Simulation summary

r²SCAN predicts that largely disordered Hf3Au on amorphous Al2O3 with 7 O/nm² between them (remark: a learned potential made the glass) has a Φ_m,vac (separated metal slab) of 3.825 eV.